Calculated properties

Cu9AlPt2 [P4/mmm]
functional: PW91
density of electronic states g(E) within roughly 0.4 eV on either side of the Fermi level: 0.310 states/eV per atom